[r2SCAN with the RPA's correction] Ru₂TaSn (I4/mmm, no. 139), neutral ruthenium vacancy: energy of a vacancy of Ru with the RPA's correction = 1.27 eV